CsK<sub>3</sub>H<sub>4</sub> (space group I4/mmm, #139) by r²SCAN with spin–orbit coupling -> r2SCAN gap with SOC 2.90 eV